With RPBE ΔSCF on r²SCAN+rVV10 geometries, we obtain for a C atom (in C8H13Pt; bonded to 3 H and Pt; C-Pt 2.05 Å) of the adsorbed product of the step Pt(MeCp)Me3 → Pt(MeCp)Me2* + Me* on bare Rh(111) surface (surface coverage 1.01 nm⁻²) (remark: not checked against measurements; the product may have lower forms; a charge-transfer final state, so the main line may lie higher) a C 1s BE shift (adsorbate-free surface WF added, ref. C bonded to 3 H and Pt in MeCpPtMe3 gas) of -0.88 eV.
With r²SCAN ΔSCF on r²SCAN+rVV10 geometries, we obtain for a C atom (bonded to 3 H and N; one of 8 alike) of intact adsorbed Zr(NMe2)4 on pristine TiN(100) (surface coverage 0.86 nm⁻²) (remark: not checked against measurements; the hole is probably overscreened in this small cell) a core-level C 1s binding-energy shift (relative to C bonded to 3 H and N in gaseous Zr(NMe2)4, a mean over 8 such atoms, after adding the adsorbate-free surface's work function) of -1.52 eV and a final-state (screening) part of the C 1s shift (relative to C bonded to 3 H and N in gaseous Zr(NMe2)4, a mean over 8 such atoms, after adding the adsorbate-free surface's work function) of -1.92 eV.
Calculations on a C atom (bonded to H and 2 C, and to 3 W of the surface) of intact adsorbed tricarbonyl(1,3-cyclohexadiene)ruthenium on bare W(110) surface (surface coverage 0.88 nm⁻²) with RPBE ΔSCF on r²SCAN+rVV10 geometries (remark: not checked against measurements; partly dissociated, with a bond stretched by over 18%) yield a core-level C 1s binding-energy shift (relative to C bonded to H, 2 C and Ru in gaseous Ru(chd)(CO)3, 1.43, 1.51 and 2.22 Å from its heavy neighbours, after adding the adsorbate-free surface's work function) of -0.46 eV.
Calculations on a C atom (bonded to H, 2 C and Hf) of intact adsorbed HfCp(NMe2)3 on hydroxylated wurtzite ZnO(0001), with 5.6 bridging OH per nm² (coverage 0.92 per nm²) with r²SCAN ΔSCF on r²SCAN+rVV10 geometries (remark: not checked against measurements; the slab has an unscreened polarization field; partly dissociated, with a bond stretched by over 18%; a bond of the surface opens) yield a C 1s core-level shift with respect to C bound to H, 2 C and Hf in gas-phase CpHf(NMe2)3 of -3.64 eV, an initial-state part of the C 1s shift (relative to C bonded to H, 2 C and Hf in gaseous HfCp(NMe2)3) of -2.44 eV and a ΔEFS, final-state contribution to the C 1s BE shift relative to C bonded to H, 2 C and Hf in gaseous CpHf(NMe2)3 of -1.20 eV.
Calculations on a C atom (in a molecule with no bond to the surface; bonded to 3 H and O; one of 3 alike) of intact adsorbed Si(nPr)(OMe)3 on α-cristobalite SiO₂(101) with 4.9 Q³ silanols/nm² (surface coverage 0.61 nm⁻²) with HSE06 ΔSCF on r²SCAN+rVV10 geometries (remark: not checked against measurements) yield a core-level C 1s binding-energy shift (relative to C bonded to 3 H and O in gaseous Si(nPr)(OMe)3, a mean over 3 such atoms) of 0.30 eV.
With PBEsol ΔSCF on r²SCAN+rVV10 geometries, we obtain for a C atom (bonded to 3 H and C) of intact adsorbed acetic acid on hydrogen-free diamond(100) (2×1) symmetric-dimer surface (surface coverage 0.99 nm⁻²) (remark: not checked against measurements; a lower magnetic state wasn't used; at best metastable, as a reacted form is lower) a C 1s core-level shift (CLS) from the line of C with bonds to 3 H and to C in gas-phase AcOH of -1.81 eV.
With HSE06 ΔSCF on r²SCAN+rVV10 geometries, we obtain for a C atom (in C8H13Pt; bonded to H and 2 C; C-C 1.37 to 1.42 Å) of reacted Pt(MeCp)Me3 (split into C8H13Pt (on Ge and Si) and CH3 (on Si)) on clean Si₀.₅Ge₀.₅(100)-p(2×2) with buckled dimers (surface coverage 0.82 nm⁻²) (remark: not checked against measurements; one random arrangement of the alloy; other products may be lower; less sure, as electrons probably drifted into a level that the hole pulls down) a core-level C 1s binding-energy shift (relative to C bonded to H, 2 C and Pt in gaseous Pt(MeCp)Me3, C-C 1.43 Å, C-Pt 2.33 Å) of -0.66 eV.
Calculations on a C atom (in a molecule with no bond to the surface; bonded to 3 H and Hf) of intact adsorbed Hf(MeCp)2Me(OMe) on hydroxylated α-Al₂O₃(0001) (15.3 bridging OH/nm²) (surface coverage 0.73 nm⁻²) with HSE06 ΔSCF on r²SCAN+rVV10 geometries (remark: not checked against measurements) yield a core-level C 1s binding-energy shift (relative to C bonded to 3 H and Hf in gaseous Hf(MeCp)2Me(OMe)) of -0.55 eV.
With r²SCAN ΔSCF on r²SCAN+rVV10 geometries, we obtain for a C atom (bonded to 3 H and Si; one of 3 alike) of intact adsorbed SiMe3(OMe) on clean Si-Co-Si trilayer-terminated CoSi₂(111) (surface coverage 0.91 nm⁻²) (remark: not checked against measurements; the hole is probably overscreened in this small cell) a core-level C 1s binding-energy shift (relative to C bonded to 3 H and Si in gaseous SiMe3(OMe), after adding the adsorbate-free surface's work function) of -0.13 eV.
Calculations on a C atom (bonded to 3 H and C; one of 2 alike) of intact adsorbed iPrOH on hydroxyl-covered hexagonal La₂O₃(0001) bearing 10.0 OH groups per square nanometer (surface coverage 0.83 nm⁻²) with HSE06 ΔSCF on r²SCAN+rVV10 geometries (remark: not checked against measurements; one of several forms of this termination; the surface is metastable, as it has a lower form; a little less sure, as it converged slowly) yield a carbon 1s binding-energy shift relative to gas-phase (CH3)2CHOH C bonded to 3 H and C, averaged over 2 such atoms of -1.45 eV.
With all-electron r²SCAN ΔSCF on r²SCAN+rVV10 geometries, we obtain for a C atom (bonded to H and 2 C; C-C 1.39 Å; the lower in binding energy of 2 such) of gaseous benzenethiol (PhSH) (free molecule) a C 1s binding energy shift relative to C bonded to 4 H in gas-phase CH₄ of -0.76 eV.
Calculations on a C atom (bonded to 1 H at 1.08 Å and 3 C at 1.64 to 1.65 Å; 0.9 Å from the defect's centre; 0.9 Å into the 4H-SiC from the interface at the Si face (0001) of 4H-SiC) at a regular C-C bond with added F (charge -1; 0.2 Å into the 4H-SiC from the interface at the Si face (0001) of 4H-SiC) in a stack of polar-face SiO₂/4H-SiC interface model 4 with r²SCAN ΔSCF on HSE06 geometries (remark: atoms' shifts narrowly missed their lab check; one small model of the interface; the passivant doesn't stay bonded at the defect) yield a C 1s binding energy minus its average over interior sites of the 4H-SiC without the defect of 2.17 eV.
Calculations on a C atom (bonded to 3 H and N) of gaseous ethylmethylamine (HNEtMe) (free molecule) with all-electron r²SCAN ΔSCF on r²SCAN+rVV10 geometries yield a C 1s binding energy shift relative to C bonded to 4 H in gas-phase CH₄ of 0.46 eV.
Calculations on a C atom (bonded to 3 F and C; one of 2 alike) of intact adsorbed hexafluoroacetylacetone (enol) on bare Cu2O(111) (coverage 0.81 per nm²) with r²SCAN ΔSCF on r²SCAN+rVV10 geometries (remark: not checked against measurements; another termination may be more stable; the surface is metastable, as it has a lower form; includes a rearrangement of the slab; at best metastable, as a reacted form is lower; less sure, as electrons probably drifted into a level that the hole pulls down) yield a C 1s BE shift relative to the free Hhfac molecule (C bonded to 3 F and C), 2-atom average of -2.11 eV and a final-state (screening) part of the C 1s shift (relative to C bonded to 3 F and C in gaseous Hhfac, a mean over 2 such atoms) of -1.62 eV.
Calculations on a C atom (bonded to O and Mo, and to 2 Si and Ti of the surface; one of 2 alike) of intact adsorbed Mo(CO)6 on bare C54-TiSi2(001) (coverage 0.64 per nm²) with r²SCAN ΔSCF on r²SCAN+rVV10 geometries (remark: not checked against measurements; the thin slab distorts; the surface is metastable, as it has a lower form; at best metastable, as a reacted form is lower) yield a C 1s core-level shift (work function of the adsorbate-free surface added) with respect to C bound to O and Mo in gaseous molybdenum hexacarbonyl of -5.48 eV, an initial-state part of the C 1s shift (relative to C bonded to O and Mo in gaseous hexacarbonylmolybdenum, after adding the adsorbate-free surface's work function) of -2.06 eV and a final-state (screening) part of the C 1s shift (relative to C bonded to O and Mo in gaseous hexacarbonylmolybdenum, after adding the adsorbate-free surface's work function) of -3.42 eV.
With RPBE ΔSCF on r²SCAN+rVV10 geometries, we obtain for a C atom (in CH2; bonded to 2 H, and to 2 Al of the surface) of the adsorbed product of the step Me* → CH2* + H* (earlier: Me is adsorbed alone) on bare Al(111) surface (surface coverage 0.91 nm⁻²) (remark: not checked against measurements; the product may have lower forms) a C 1s BE shift from C with 4 bonded H neighbors in CH₄ vapor (WF of the adsorbate-free surface added) of -4.31 eV.
With PBEsol ΔSCF on r²SCAN+rVV10 geometries, we obtain for a C atom (bonded to 2 C and Co, and to Mo of the surface) of intact adsorbed dicobalt hexacarbonyl tert-butylacetylene on bare Mo(110) surface (surface coverage 0.65 nm⁻²) (remark: not checked against measurements; partly dissociated, with a bond stretched by over 18%) a core-level C 1s binding-energy shift (relative to C bonded to 2 C and 2 Co in gaseous CCTBA, after adding the adsorbate-free surface's work function) of -2.17 eV.
With r²SCAN ΔSCF on r²SCAN+rVV10 geometries, we obtain for a C atom (in C2H6N; bonded to 3 H and N; one of 2 alike) of the adsorbed product of the step Ti(NMe2)4 → Ti(NMe2)3* + NMe2* on pristine InP(110) (surface coverage 0.68 nm⁻²) (remark: not checked against measurements; the product may have lower forms) a ΔBE(C 1s) referenced to C with 3 H neighbors and one N neighbor in gaseous Ti(NMe2)4, 8-atom average of -1.12 eV, an initial-state part of the C 1s shift (relative to C bonded to 3 H and N in gaseous Ti(NMe2)4, a mean over 8 such atoms) of 0.31 eV and a final-state (screening) part of the C 1s shift (relative to C bonded to 3 H and N in gaseous Ti(NMe2)4, a mean over 8 such atoms) of -1.43 eV.
With PBEsol ΔSCF on r²SCAN+rVV10 geometries, we obtain for a C atom (bonded to 3 H and S; one of 2 alike) of intact adsorbed Me2S2 on bare Cu(111) surface (surface coverage 1.14 nm⁻²) (remark: not checked against measurements; at best metastable, as a reacted form is lower) a core-level C 1s binding-energy shift (relative to C bonded to 3 H and S in gaseous Me2S2, after adding the adsorbate-free surface's work function) of -0.75 eV.
With PBEsol ΔSCF on r²SCAN+rVV10 geometries, we obtain for a C atom (bonded to 2 H, C and Al; one of 2 alike) of intact adsorbed AlEt3 on bare TiO₂ anatase (101) surface (surface coverage 0.86 nm⁻²) (remark: not checked against measurements; at best metastable, as a reacted form is lower) a ΔBE(C 1s) vs. C bonded to 2 H, C and Al in AlEt3(g) of -1.23 eV.
With r²SCAN ΔSCF on r²SCAN+rVV10 geometries, we obtain for a C atom (in a molecule with no bond to the surface; bonded to 3 H and Ga; C-Ga 1.88 Å) of intact adsorbed GaMe3 on β-Si₃N₄ (101̄0) surface without adsorbates (surface coverage 0.76 nm⁻²) (remark: not checked against measurements; partly dissociated, with a bond stretched by over 18%; at best metastable, as a reacted form is lower; less sure, as electrons probably drifted into a level that the hole pulls down) a C 1s BE shift relative to C coordinated to 3 H and one Ga in trimethylgallium (TMG) vapor of 0.85 eV and a screening contribution to the C 1s CLS relative to gas-phase trimethylgallium (C bonded to 3 H and Ga) of -1.57 eV.
With r²SCAN ΔSCF on r²SCAN+rVV10 geometries, we obtain for a C atom (bonded to 3 H and N, and to Ru of the surface; one of 2 alike) of intact adsorbed Ta(NMe2)5 on bare Ru(0001) (coverage 0.99 per nm²) (remark: not checked against measurements; at best metastable, as a reacted form is lower) a C 1s binding energy plus the adsorbate-free surface's work function, minus the 1s binding energy of C bonded to 3 H and N in gas-phase Ta(NMe2)5 of -0.47 eV.
Calculations on a C atom (in C2H5; bonded to 3 H and C, and to Co of the surface) of the adsorbed product of the step ZnEt* → Zn* + Et* (earlier: ZnEt2 dissociates at its bond to Et) on bare Co(0001) (coverage 1.19 per nm²) with r²SCAN ΔSCF on r²SCAN+rVV10 geometries (remark: not checked against measurements; the product may have lower forms) yield a C 1s core-level shift vs. C bonded to 3 H and C in gaseous DEZ (adsorbate-free surface work function added) of -0.56 eV, an initial-state part of the C 1s shift (relative to C bonded to 3 H and C in gaseous ZnEt2, after adding the adsorbate-free surface's work function) of 2.19 eV and a final-state (screening) part of the C 1s shift (relative to C bonded to 3 H and C in gaseous ZnEt2, after adding the adsorbate-free surface's work function) of -2.75 eV.
With RPBE ΔSCF on r²SCAN+rVV10 geometries, we obtain for a C atom (bonded to H and 2 C, and to Si of the surface) of intact adsorbed pyrrole on bare NiSi(010), in the setting Pnma, whose b is the shortest axis (coverage 0.89 per nm²) (remark: not checked against measurements; the thin slab distorts; the surface is metastable, as it has a lower form) a core-level C 1s binding-energy shift (relative to C bonded to H and 2 C in gaseous pyrrole, after adding the adsorbate-free surface's work function) of -0.74 eV.
Calculations on substitutional C on the As site next to substitutional Te on the As site in cubic aluminum arsenide (charge 0, atom: C with 4 Al at 1.99 to 2.02 Å, part of the defect) with HSE06 ΔSCF on r²SCAN geometries (remark: such values missed their lab check; one k-point can split like atoms by about 0.3 eV) yield a ΔEB(C 1s) relative to C_As (q = -1) of 0.36 eV.
With HSE06 ΔSCF on r²SCAN+rVV10 geometries, we obtain for a C atom (in C6H18N3Ti; bonded to 3 H and N; C-N 1.44 Å; one of 5 alike) of the adsorbed product of the step Ti(NMe2)4 → Ti(NMe2)3* + NMe2* on clean Si(100)-p(2×2) with buckled dimers (surface coverage 0.85 nm⁻²) (remark: not checked against measurements; the product may have lower forms) a ΔBE(C 1s) referenced to C with 3 H neighbors and one N neighbor in gaseous Ti(NMe2)4, 8-atom average of 0.22 eV.
With r²SCAN ΔSCF on r²SCAN+rVV10 geometries, we obtain for a C atom (in C2H6N; bonded to 3 H and N; one of 2 alike) of the adsorbed product of the step Hf(NMe2)4 → Hf(NMe2)3* + NMe2* on bare Ir(111) surface (surface coverage 0.98 nm⁻²) (remark: not checked against measurements; the product may have lower forms) a core-level C 1s binding-energy shift (relative to C bonded to 3 H and N in gaseous Hf(NMe2)4, a mean over 8 such atoms, after adding the adsorbate-free surface's work function) of -0.27 eV, an initial-state part of the C 1s shift (relative to C bonded to 3 H and N in gaseous Hf(NMe2)4, a mean over 8 such atoms, after adding the adsorbate-free surface's work function) of 2.21 eV and a final-state (screening) part of the C 1s shift (relative to C bonded to 3 H and N in gaseous Hf(NMe2)4, a mean over 8 such atoms, after adding the adsorbate-free surface's work function) of -2.48 eV.
With all-electron r²SCAN ΔSCF on r²SCAN+rVV10 geometries, we obtain for a C atom (bonded to 3 H and C) of gaseous ethanethiol (EtSH) (isolated molecule) a C 1s binding energy shift relative to C bonded to 4 H in gas-phase CH₄ of 0.06 eV.
With r²SCAN ΔSCF on r²SCAN+rVV10 geometries, we obtain for a C atom (in C4H13N2Si; bonded to 3 H and N; one of 4 alike) of the adsorbed product of the step Ge-H* + SiH(NMe2)3 → Ge-SiH(NMe2)2* + HNMe2 on Ge(100)-(2×1) with two H atoms per dimer, one at each end (surface coverage 0.78 nm⁻²) (remark: not checked against measurements; the product may have lower forms) a C 1s core-level shift (CLS) referenced to C with 3 H and one N as bonded neighbors in the free tris(dimethylamino)silane (3DMAS) molecule of -1.12 eV, an initial-state C 1s binding-energy shift vs. C bound to 3 H and N in gas-phase tris(dimethylamino)silane (TDMAS) of 0.58 eV and a final-state (screening) part of the C 1s shift relative to C bonded to 3 H and N in gaseous SiH(NMe2)3 of -1.70 eV.
Calculations on a C atom (in C4H12N2Si; bonded to 3 H and N; C-N 1.50 Å) of reacted SiH(NMe2)3 (split into C4H12N2Si (on Ga and O), H (on Ga) and C2H6N (on Ga)) on β-Ga₂O₃ (010) surface without adsorbates (surface coverage 0.73 nm⁻²) with PBEsol ΔSCF on r²SCAN+rVV10 geometries (remark: not checked against measurements; the surface is metastable, as it has a lower form; other products may be lower) yield a C 1s core-level shift (CLS) referenced to C with 3 H and one N as bonded neighbors in the free tris(dimethylamino)silane (3DMAS) molecule of 0.65 eV.
Calculations on a C atom (bonded to 3 H and In; C-In 2.14 Å) of intact adsorbed InMe3 on a-HfO₂ (6.7 F/nm²) (surface coverage 0.84 nm⁻²) with PBEsol ΔSCF on r²SCAN+rVV10 geometries (remark: not checked against measurements; one small patch, and a learned potential made the glass; the surface is metastable, as it has a lower form) yield a C 1s XPS chemical shift vs. gas-phase In(CH3)3 (C bonded to 3 H and In) of -0.53 eV.
With RPBE ΔSCF on r²SCAN+rVV10 geometries, we obtain for a C atom (in C5H12AlO; bonded to 3 H and C, and to Ta of the surface) of reacted AlMe2(OiPr) (split into C5H12AlO (on Ta) and H (on Ta)) on bare Ta(110) surface (surface coverage 0.81 nm⁻²) (remark: not checked against measurements; other products may be lower) a core-level C 1s binding-energy shift (relative to C bonded to 3 H and C in gaseous AlMe2(OiPr), after adding the adsorbate-free surface's work function) of -0.89 eV.